Calculated properties

* RbCuCl₂ (P4/nmm, #129): HSE lowest zone-centre optic mode frequency (negative when imaginary) 17.00 cm⁻¹
* vulcanite copper(II) telluride (Pmmn, #59): r²SCAN+D3(BJ) lowest zone-centre optic mode frequency (negative when imaginary) 72.62 cm⁻¹
* La₄Cr₄SeS (C2/m, #12): r²SCAN (remark: not the ground state; doubtful) lowest zone-centre optic mode frequency (negative when imaginary) -38.83 cm⁻¹
* SrGaN (P4/nmm, #129), -3% uniaxial strain along [100]: HSE lowest zone-centre optic mode frequency (negative when imaginary) 58.45 cm⁻¹
* MoSnO₄ (P2₁3, #198): GGA-PBEsol lowest zone-centre optic mode frequency (negative when imaginary) 47.99 cm⁻¹
* CsCl-type PdIn, +2% biaxial strain in the (111) plane, other dimensions held: r²SCAN lowest zone-centre optic mode frequency (negative when imaginary) 117.0 cm⁻¹
* In4NAs3 (Amm2), -2.25% biaxial strain in the (001) plane: HSE lowest zone-centre optic mode frequency (negative when imaginary) 36.50 cm⁻¹
* Sc2FeCuCo4C2 (I4/mmm): r²SCAN lowest zone-centre optic mode frequency (negative when imaginary) 73.58 cm⁻¹
* HfTiZn2 (P4mm): PET-MAD-S 1.6 (machine-learned potential) lowest zone-centre optic mode frequency (negative when imaginary) 110.3 cm⁻¹
* pyrite-type silicon dioxide, at 3 GPa: PBE0 lowest zone-centre optic mode frequency (negative when imaginary) 346.6 cm⁻¹
* SnGeSi (P3m1): r²SCAN lowest zone-centre optic mode frequency (negative when imaginary) 35.67 cm⁻¹
* MnFe₂Ni (I4/mmm, #139), +2% biaxial strain in the (001) plane: MEAM (force field) lowest zone-centre optic mode frequency (negative when imaginary) 168.7 cm⁻¹